formula; method; remark; enthalpy of activation at 298 K (singlet pathway, from separated reactants) [kJ mol⁻¹]
the gas-phase ligand exchange WOCl4 + SiH3N(CH3)2 → WO(N(CH3)2)Cl3 + SiH3Cl; PBE0-D3(BJ)//ωB97X-D3(BJ); not checked against measurements; 14.5